DFT results

B diffusion along the Σ5 (310)[001] symmetric tilt grain boundary in bcc W; RPBE (remark: the same calculation in r2SCAN missed its lab check); E_m of interstitial B along [001] 2.67 eV; E_m of interstitial B along [1-30] 2.67 eV
B diffusion in bulk bcc Mo; GGA-PBEsol (remark: the same calculation in r2SCAN missed its lab check); migration barrier of the interstitial B 1.24 eV
grain-boundary diffusion of B along the Σ11 (113)[1-10] symmetric tilt boundary of fcc Rh; RPBE (remark: the same calculation in r2SCAN missed its lab check); E_m of interstitial B along [1-10] 1.81 eV; E_m of interstitial B along [33-2] 2.13 eV